Simulation summary

r2SCAN meta-GGA gives Zr2NbGe [P4/mmm] a bulk modulus of 128 GPa.

r2SCAN+rVV10 predicts that Ba<sub>2</sub>CaYSe<sub>4</sub> [P2/m] has a bulk modulus of 54 GPa.

r2SCAN+U gives ZnCoO(PO<sub>4</sub>) [P-1] a bulk modulus of 117 GPa.

r2SCAN meta-GGA gives Zr<sub>3</sub>IrPd<sub>2</sub> [Cmmm] a bulk modulus of 158 GPa.

r2SCAN meta-GGA predicts that NaSbP2S6 [P21] has a bulk modulus of 17 GPa.

r2SCAN meta-GGA gives CoNiGe2 [Pmc21] a bulk modulus of 149 GPa.

r2SCAN meta-GGA predicts that Ti<sub>4</sub>VSi<sub>3</sub> [I4/mcm] has a bulk modulus of 162 GPa.

r2SCAN meta-GGA gives Ba<sub>8</sub>Mg<sub>2</sub>Ag [C2/m] a bulk modulus of 12 GPa.